At the r²SCAN+D4 level, Ag6AsPO6 in R3 shows an energy of formation of -0.85 eV/atom.
At the DFT-r2SCAN level, Sn6Te5 in C2/m shows an energy of formation of -0.09 eV/atom.
At the DFT-PBEsol level, Mo2Ga2C in P63/mmc shows an energy of formation of -0.20 eV/atom.
According to DFT-r2SCAN, Pb4SnSe4Te in Cm has an energy of formation of -0.59 eV/atom.
At the DFT-HSE06 level, Y4Ag2ZnAl in R-3m (remark: doubtful: it includes the strain energy of another functional's geometry) shows an energy of formation of -0.40 eV/atom.
At the DFT-PBEsol level, EuH2 in Pnma shows an energy of formation of -0.66 eV/atom.
At the MACE-MPA-0 (machine-learned potential) level, Cu2InSn in Pmc21 shows an energy of formation of 0.03 eV/atom.
According to DFT-r2SCAN, FeNi2 in Cmcm has an energy of formation of -0.10 eV/atom.
According to DFT-PBEsol, CoNiCu2 in P3m1 has an energy of formation of 0.02 eV/atom.
At the MACE-MPA-0+D3(BJ) (machine-learned potential) level, YAuO2 in P63/mmc shows an energy of formation of -2.36 eV/atom.
At the DFT-HSE06 level, PdNi2Ge2 in Pm (remark: doubtful: it includes the strain energy of another functional's geometry) shows an energy of formation of -0.39 eV/atom.
According to r²SCAN+SOC, Ba2Rh in P42/mnm has an energy of formation of -0.17 eV/atom.
At the optPBE-vdW level, Hf4Pd2Ag5Au in I4mm shows an energy of formation of -0.33 eV/atom.
At the rev-vdW-DF2 level, ordered Ba0.75Ca0.25Te in P2/c (remark: doubtful: it includes the strain energy of another functional's geometry) shows an energy of formation of -1.77 eV/atom.
According to DFT-r2SCAN, LiCu2Si in Fm-3m has an energy of formation of -0.21 eV/atom.
According to WC, TiMoN in I41md has an energy of formation of -1.09 eV/atom.
At the r²SCAN+D3(BJ) level, TaMo2Se6 in Cm shows an energy of formation of -0.81 eV/atom.
According to PET-OMat-S (machine-learned potential), Zr4SnSiGe2 in Cm has an energy of formation of -0.72 eV/atom.
At the DFT-r2SCAN level, RuIr2Co2 in P-3m1 (remark: doubtful: it includes the strain energy of another functional's geometry) shows an energy of formation of 0.03 eV/atom.
At the DFT-HSE06 level, YCo2P2 in P4/nmm (remark: doubtful: it includes the strain energy of another functional's geometry) shows an energy of formation of -0.94 eV/atom.
At the PET-OMAD-S (machine-learned potential) level, Cu4Pt4Au in Imm2 shows an energy of formation of -0.08 eV/atom.
According to SevenNet-0 (machine-learned potential), Ca8Y in I4/mmm has an energy of formation of 0.05 eV/atom.
At the DFT-r2SCAN level, RbScTe2 in P63/mmc shows an energy of formation of -1.48 eV/atom.
At the DFT-PBEsol level, Mg2PdAu8 in C2/m shows an energy of formation of -0.34 eV/atom.
At the PET-OMAD-S (machine-learned potential) level, PtSe2 in Pnma shows an energy of formation of -0.36 eV/atom.
According to PET-OMAD-S (machine-learned potential), MgCd2ZnTe3S in Cm has an energy of formation of -0.56 eV/atom.
At the DFT-PBEsol level, Sn2Ge2S6SeTe in Cm shows an energy of formation of -0.28 eV/atom.
According to DFT-PBEsol, Pd5Te in C2/m has an energy of formation of -0.20 eV/atom.
At the MACE-MPA-0 (machine-learned potential) level, BaIn2Ir4Sn4 in I-42m shows an energy of formation of -0.37 eV/atom.
At the DFT-PBEsol level, ZrUS2Se2 in Pmn21 shows an energy of formation of -1.33 eV/atom.
At the PET-MAD-S 1.6+D3(BJ) (machine-learned potential) level, a freestanding sheet of ordered In0.25Ga0.75Se in P2/m (1-layer) shows an energy of formation of -0.61 eV/atom.
According to DFT (LDA), Cd2HgZn3Se6 in P3m1 (remark: doubtful: it includes the strain energy of another functional's geometry) has an energy of formation of -0.50 eV/atom.